Simulation summary

1. ordered Hf0.5Ti0.5N (R-3m, no. 166), (10-14) surface plane: r2SCAN (remark: on (10−14), C next to Hf, N and Ti, O to Hf) CO dissociation barrier relative to the adsorbed molecule at the r2SCAN level 0.70 eV, r2SCAN energy of CO fragments coadsorbed on neighboring sites -0.35 eV, TS energy for CO bond scission calculated with the r2SCAN meta-GGA -0.268 eV
2. Hf2NiAl3 (R-3m, no. 166), (10-11) surface plane: r2SCAN (remark: on the Hf side of (10−11), C next to Al and Hf, O to Hf) CO dissociation barrier relative to the adsorbed molecule at the r2SCAN level 1.01 eV